r2SCAN with spin–orbit coupling + Boltzmann transport with a constant mean free path predicts that alpha-MgPd₃ (DFT-r2SCAN optimised crystal structure) (remark: not checked against measurements) has a relative resistivity change in a transverse magnetic field (orbital effect, averaged over three axes, B times mean free path of 100 T nm) of 2.2 %, a relative resistivity change in a transverse magnetic field (orbital effect, averaged over three axes, B times mean free path of 1000 T nm) of 53 %, an orbital Δρ_∥/ρ_0 averaged over three axes at Bℓ = 100 T·nm of 0.80 % and an orbital Δρ_∥/ρ_0 averaged over three axes at Bℓ = 1000 T·nm of 16 %.